## Sr3Pd2 in R-3
r2SCAN results
DOS at the Fermi level: 0.39 per eV per atom